polar orthorhombic (Pca21) Hf0.5Zr0.5O2 with N on 3.12% of the anion sites and compensating vacancies on 1.56% of the O sites ((001) film at -2% biaxial strain, one quasi-random Hf16Zr16O61N2 cell, single domain, axis 1 the long one and 3 along the polarization as counted from fluorite) was studied in r2SCAN+rVV10 (remark: not checked against measurements; functionals disagree widely), where its out-of-plane d33,f of a substrate-clamped film equals -1.30 pm/V.
Within r2SCAN, Pca2_1 ZrO₂ with 12.5 cat.% Al clustered on adjacent cation sites and compensating V_O on 3.12% of O sites (zero external stress, Zr₂₈Al₄O₆₂ periodic cell, one domain, index 1 for the long axis and 3 for the polar axis, pointing along P relative to fluorite) (remark: not checked against measurements) is found to have a film piezoelectric modulus d33,f under substrate clamping, along c of -8.97 pm/V.
Within PBEsol, polar orthorhombic Hf₀.₅Zr₀.₅O₂ (space group Pca2_1) with 6.25% of the cations replaced by Al and 3.12% of the anions replaced by Cl (fully relaxed (zero stress), one Hf₁₅Zr₁₅Al₂O₆₂Cl₂ SQS realization, single ferroelectric domain, Voigt axes 1 ∥ long lattice vector and 3 ∥ P counted from fluorite) (remark: not checked against measurements) is found to have a film piezoelectric modulus d33,f under substrate clamping, along c of -5.27 pm/V.
Within PBEsol, polar orthorhombic (Pca21) HfO2 with Sc on 6.25% of the cation sites and V on 6.25% of the cation sites (stress-free, one quasi-random Hf28Sc2V2O64 cell, single domain, axis 1 the long one and 3 along the polarization as counted from fluorite) (remark: not checked against measurements) is found to have a film piezoelectric modulus d33,f under substrate clamping, along c of -4.71 pm/V.
Within r2SCAN, Sc,P-codoped polar orthorhombic HfO₂ (Pca2₁) with 6.25% Sc and 6.25% P on the cation sites (fully relaxed (zero stress), one Hf₂₈Sc₂P₂O₆₄ SQS realization, single ferroelectric domain, Voigt axes 1 ∥ long lattice vector and 3 ∥ P counted from fluorite) (remark: not checked against measurements) is found to have a film piezoelectric modulus d33,f under substrate clamping, along c of -3.81 pm/V.
Ca-substituted polar orthorhombic ZrO₂ with Ca on 6.25% of cation sites and 3.12% of the O sites vacant to compensate it (single-domain (001) epitaxial film at 0% in-plane biaxial strain, single Zr₃₀Ca₂O₆₂ SQS, 1 ∥ long axis, 3 ∥ polarization defined relative to the fluorite phase) was studied in PBEsol (remark: not checked against measurements; the polar phase is strongly distorted), where its out-of-plane d33,f of a substrate-clamped film equals 0.48 pm/V.